DFT results

Compound	Space group	System	Method	Remark	Result
monoclinic MnTiO4	P2/c	neutral manganese-on-titanium antisite defect, supercell size: 24 atoms	DFT (PBEsol)	not the ground state	net spin magnetization integrated over the cell 15 Bohr magnetons; largest atomic spin magnetic moment 2.505 Bohr magnetons
tetragonal Au2Sr4N	I4/mmm	(1 0 0) facet, 5.1 Å slab	hybrid DFT (HSE06)	doubtful: it includes the strain energy of another functional's geometry	surface energy 0.5 J/m2
AlInSc	-	(11-20) slab, thickness: approx. 14 Å	DFT (PBEsol)	-	unit cell dimension a 3.209 Å; lattice parameter b 8.026 Å; mean nearest-neighbor separation 2.827 Å; height difference Δz between the highest and lowest atoms 12.14 Å
HgP2	Cm	-	DFT (r2SCAN)	-	formation energy 0.0 eV per atom